DFT results

According to r2SCAN+D3(BJ), the neutral Hf self-interstitial (Hf(i)) in ordered HfS0.25Se1.75 [Pm] (relative to the pure elements, supercell of 24 atoms) (remark: doubtful) has a ΔEf of -0.94 eV.